Q: What does OFR2 give for a neutral Ge interstitial in Sn3GeO8 [Cm] (36-atom cell, from the pure elements) (remark: doubtful: it includes the strain energy of another functional's geometry)?
A: The formation enthalpy is 1.06 eV.

Task: estimate the HSE result for neutral antisite Mo on the Cu sublattice (Mo_Cu) (next to 9 Al and 3 W) in WMoCu2Al8 intermetallic [No. 149] (relative to the pure elements, supercell of 36 atoms) (remark: doubtful: it includes the strain energy of another functional's geometry).
Answer: formation enthalpy -2.00 eV

Q: What does mBEEF give for a neutral Ga vacancy (V_Ga) in Y2GaSi2 (yttrium gallium silicide) [No. 127] (relative to the pure elements, supercell of 30 atoms) (remark: doubtful: it includes the strain energy of another functional's geometry)?
A: The formation enthalpy is 0.97 eV.

Q: What does HSE give for neutral antisite Hg on the Cd sublattice (Hg_Cd) (site 3 of 5) in Cd5Hg2ZnS8 (cadmium mercury zinc sulfide) [No. 1] (relative to the pure elements, supercell of 32 atoms)?
A: The formation enthalpy is 1.09 eV.

Task: estimate the PET-OMat-S (machine-learned potential) result for a neutral Te-on-W antisite (site 1 of 4) in TaW4S9Te [R3m] (45-atom cell, from the pure elements) (remark: doubtful: it includes the strain energy of another functional's geometry).
Answer: formation enthalpy 5.64 eV

Q: What does PET-OMAD-S (machine-learned potential) give for neutral antisite Zr on the Sn sublattice (Zr_Sn) in Zr5AlSn2 intermetallic [No. 15] (relative to the pure elements, supercell of 32 atoms)?
A: The formation enthalpy is 2.30 eV.

Task: estimate the r²SCAN result for a neutral S vacancy (V_S) (site 2 of 6) in Cd7HgS6Te2 [No. 156] (relative to the pure elements, supercell of 48 atoms).
Answer: formation enthalpy 3.01 eV

Q: What does vdW-DF-cx give for a neutral Fe vacancy (V_Fe) in Ta3W2Fe intermetallic [No. 123] (relative to the pure elements, supercell of 24 atoms) (remark: doubtful: it includes the strain energy of another functional's geometry)?
A: The formation enthalpy is 2.50 eV.